At the r2SCAN level, Zr$_2$N$_2$O in C2/m, #12 shows a V/N of 12.2 Å^3/atom.